First-principles data

tausonite (SrTiO3), +3.38% shear deformation between [110] and [001] by RS-DDH -> calculated lowest direct band-gap energy E_dir 3.691 eV; vs experiment: unstrained SrTiO3 (cubic perovskite, Pm-3m): smallest direct gap = 3.75 eV (Γ-Γ)
zinc blende BeS in F-43m, cubic, (111)-plane biaxial strain: -1.5%, cell clamped out of plane by WC -> calculated lowest direct band-gap energy E_dir 5.365 eV
LuGaSe2 in Pm by rev-vdW-DF2+U -> calculated lowest direct band-gap energy E_dir 0.351 eV
orthorhombic ordered Sn0.5Si0.5O2 in Cmmm, orthorhombic, uniaxially strained by +1% along [001] by RS-DDH -> calculated lowest direct band-gap energy E_dir 4.742 eV
monoclinic AlGaSb2O8 in P2, monoclinic, ε_biax = -1% in the (001) plane by DD-r2SCANH -> calculated lowest direct band-gap energy E_dir 5.052 eV
trigonal Ti2Sn3S4Se6 in P3m1, trigonal by PBEsol0 -> calculated lowest direct band-gap energy E_dir 0.983 eV
β-BaZrF6, ε_biax = +3% in the (001) plane by GW (G₀W₀@HSE06) -> calculated lowest direct band-gap energy E_dir 10.97 eV
tetragonal HfTi2Pt4As4 (hafnium titanium platinum arsenide) in I-42m, tetragonal by BEEF-vdW -> calculated lowest direct band-gap energy E_dir 0.666 eV